DFT (PBEsol) gives Co2Pt2Ni3 (space group R-3m) an atomic volume of 12 Å³ per atom.